DFT results

## As₂Co₃FeLa₂N₂ (Cm, no. 8)
DFT (PBEsol) results
enthalpy of formation: -0.8 eV atom⁻¹

## AgCuSnTe₄Zn (I4̄, no. 82), Ga-on-Zn substitution (Ga_{Zn}), substituted fraction x = 1/5
DFT (PBEsol) results
remark: doubtful
energy of substitution: 0.3 eV

## Al₂As₃Ga (Pmn2₁, no. 31), (100) face, 12.1-Å-thick slab
HSE06 hybrid DFT results
E_vac − E_VBM: 5.7 eV

## Sc4Co2Cu (R-3m), (0001) surface, 21.1 Å film
optB86b-vdW results
workfunction: 3.0 eV

## YCo2AlC (Cmcm), (100) surface, 7.6 Å film
HSE06 hybrid DFT results
near-Fermi-level density of states (DOS, window half-width ≈ 0.2 eV): 0.476 states/eV per atom

## InGaAl3As3Sb2 (C222)
DFT-LDA results
remark: doubtful: it includes the strain energy of another functional's geometry
formation energy referenced to the I4̄m2 phases of Ga₂Al₃As₃Sb₂ and In₂Al₃As₃Sb₂: -0.456 meV/atom

## Cr₂MoN₄W (P6̄m2, no. 187), (112̄0) face, 4.2-Å-thick slab
DFT (PBEsol) results
surface energy per unit area: 2.8 J m-2

## AuSi₂Y₂ (P4/mbm, no. 127), (100) face, 10.2-Å-thick slab
BLYP results
near-Fermi-level density of states (DOS, window half-width ≈ 0.2 eV): 0.556 states/eV per atom

## CoGaZr₄ (P4/mcc, no. 124)
HSE06 hybrid DFT results
near-Fermi-level density of states (DOS, window half-width ≈ 0.4 eV): 0.975 states/eV per atom

## Pd4Cu3Sn2 (C2/m)
DFT (PBEsol) results
enthalpy of formation: -0.4 eV atom⁻¹

## face-centered cubic gold, Na substitutional (Na_{Au}), substituted fraction x = 1/27
AM05 results
remark: doubtful
near-Fermi-level density of states (DOS, window half-width ≈ 0.4 eV): 0.290 states/eV per atom

## S₄Se₂SnW₂ (Cm, no. 8), two-dimensional (2D) nanosheet, N = 2 layers
rev-vdW-DF2 results
remark: doubtful
electron affinity: 5.4 eV